tetragonal spinel Cu2GeO4 | r2SCAN+DMFT at 600 K, paramagnetic | maximum DMFT instantaneous local moment √⟨m_z²⟩: 0.94 μB | maximum persistent local magnetic moment along one axis in the paramagnetic state (DMFT): 0.86 μB